{"compound": "Al substituting for Hf at the (110) twin boundary in monoclinic HfO2", "system": "charge -1, one solute atom per 1.15 nm²", "method": "r2SCAN", "remark": "not checked against measurements; no finite-size charge correction", "solute binding energy at the most stable site relative to a substitutional site in bulk HfO2, negative if bound [eV]": -0.43}